formula, space group, case, theory, calculated band-gap energy [eV]
CoNi3Cu2, No. 99, "(110) slab, film thickness 3.5 Å", hybrid DFT (HSE06), 0.0
SrGeF6, No. 71, -, HSE03, 8.3
SrInAlS4, P4/nbm, -, HISS, 3.9
Ni2GaS3, No. 9, "(010) slab, film thickness 16.2 Å", DFT (r2SCAN), 0.0
Ti3Pd3Ge2Si, -, "(10-10) film, thickness: approx. 11 Å, indexing: ordered cell, substitution: Ta for outermost Ge", hybrid DFT (HSE06), 0.0
Mg2LaPt2, No. 139, "(100) slab, film thickness 6.1 Å", hybrid DFT (HSE06), 0.0
Hf2TaSn2Se10, C2/m, "sheet, 2 layers", DFT (r2SCAN), 0.0
Pd4BiAs3, Imm2, "(010) surface, 12.0 Å film", hybrid DFT (HSE06), 0.0
In2HfCl2Br4, No. 12, "(001) slab, film thickness 17.9 Å", HISS+SOC, 4.1
Mn3Fe4, C2/m, "(110) surface, 3.8 Å film", PBEsol+DMFT, 0.0
Cd2ZnS2Te, Cm, "(010) surface, 6.2 Å film", HISS+SOC, 3.0
CrSb3Se4S4, No. 12, -, DFT (LDA), 0.0
MgMnRhPt, No. 216, "(110) slab, film thickness 4.3 Å", DFT (r2SCAN), 0.0
AlSCl, No. 156, "sheet, 2 monolayers", r2SCAN+D3(BJ), 2.6
Ru2CoAl3, No. 123, "(101) slab, film thickness 8.4 Å", hybrid DFT (HSE06), 0.0
CoPt2Ni2Si4, No. 156, "(11-20) slab, film thickness 3.9 Å", HISS, 0.0